DFT results

Ag2HgGeSe3S (space group Cm) by HSE06+D3 → average volume per atom 24.5 Å^3/atom
matlockite-type CaBrF by hybrid DFT (HSE06) → calculated E_gap 6.59 eV
Bi3NbO7 (space group C222_1) by DFT (r2SCAN) → net magnetization 0.00 μ_B/atom
Sr2Cu2CoO2Se2 (space group I4/mmm) by hybrid DFT (HSE06) → calculated smallest direct gap 2.32 eV
LiIrAl2(110) (space group Fm-3m) by DFT (r2SCAN) → surface formation energy 1.48 J m⁻²
diopside (CaMgSi2O6) (space group C2/c) by DFT (r2SCAN) → self-trapped hole (STH) level above Ev 2.25 eV, self-trapping energy of the hole polaron 0.909 eV
Ti6AlSb(111) (space group Pm-3) by DFT-PBEsol → work function φ 3.71 eV
K3BiO3(310) (space group I-43m) by DFT (r2SCAN) → surface formation energy 0.26 J m⁻²
MgPd4Au4(301) (space group I4/mmm), slab: large by BEEF-vdW, on RPBE's structures → energy of adsorption Ead of oxygen at the BEEF-vdW level 1.26 eV, OOH adsorption energy (BEEF-vdW) 3.30 eV, ΔΔE_ads(O − OOH) from DFT with BEEF-vdW -2.04 eV
alpha-Cs2MoO4 (space group Pnma) by r2SCAN+rVV10 → incompressibility 26 GPa
BiOS (space group I4/mmm), (001) surface by r2SCAN+D4 (remark: may be polar) → surface formation energy 0.66 J m⁻²
PdPtTe3 (space group R-3m) by r2SCAN+rVV10 → incompressibility 66 GPa
Mg2Ir3Si(11-20) (space group R-3m) by DFT (r2SCAN) → surface formation energy 1.79 J m⁻²
SrGa2O(BO3)2(01-18) (space group R-3c) by DFT (r2SCAN) → ionization energy 6.25 eV
Sr2YSbO6 (space group P2_1/c) by hybrid DFT (HSE06) → calculated E_gap 5.86 eV
benitoite-type BaSnSi3O9 by DD-r2SCANH with spin-orbit coupling → DD-r2SCANH minimum direct gap minus fundamental gap 0.23 eV
Mn3Co4Ge (space group R-3m) by DFT (r2SCAN) → average volume per atom 11.5 Å^3/atom
Sc4N (space group C2/c) by r2SCAN+rVV10 → shear modulus G 39 GPa, modulus of elasticity 101 GPa
Ta2Ni3(001) (space group P4/nmm), nonmagnetic calculation by DFT (r2SCAN) → surface formation energy 2.59 J m⁻²
langasite-type Ca3Ga3NbSi2O14 by hybrid DFT (HSE06) → calculated smallest direct gap 5.43 eV
inverse spinel NiFe2O4(110) (space group Imma) by DFT (r2SCAN) → surface formation energy 1.45 J m⁻²
OsNb8Mo3O32 (space group P1) by DFT (r2SCAN) → largest site-resolved magnetic moment 0.59 μB, magnetization 0.00 T, min(E_non-FM) − EFM -5 meV per magnetic atom
LaSnBi (space group Cmcm) by DFT (r2SCAN) → shear modulus G 33 GPa, modulus of elasticity 82 GPa
Mg3Hg12RuSe16 (space group Cm) by r2SCAN+rVV10 → mass per unit volume 7.20 g/cm3, energy above the convex hull of competing phases 114 meV/atom, E_coh per atom 2.40 eV atom⁻¹, total density of states (TDOS) at EF 0.07 per eV per atom
SrLa2Se4(100) (space group I-42d) by r2SCAN+rVV10 → surface formation energy 0.79 J m⁻²
Sc7Pd2Te2 (space group Imm2) by DFT (r2SCAN) → calculated E_gap 0.00 eV
Mo3C2 (space group R-3c), (01-12) surface by the study of adsorption in BEEF-vdW (on RPBE's structures) → BEEF-vdW ensemble spread of the H* binding energy 0.06 eV, BEEF-vdW ensemble spread of the N* binding energy 0.12 eV, BEEF-vdW ensemble uncertainty in the adsorption energy difference between H and N 0.09 eV
Bi2AlS4Cl (space group C2/m) by HSE06+D3 → formation energy from the elements -0.82 eV atom⁻¹
Cu2ZnSiTe2S2 (space group Fmm2) by DFT (r2SCAN) → formation energy from the elements -0.38 eV atom⁻¹
AlTaO4 (space group I4_1md) by DFT (r2SCAN) → incompressibility 238 GPa
Mg4HgSe5 (space group R3m) by r2SCAN+rVV10 → incompressibility 51 GPa
Na5TlF8 (space group Immm), (001) surface by band alignment in G0W0 (on r2SCAN's bands) → E_vac − E_VBM at the G0W0 level 10.02 eV, E_vac − E_CBM (G_0W_0) 2.20 eV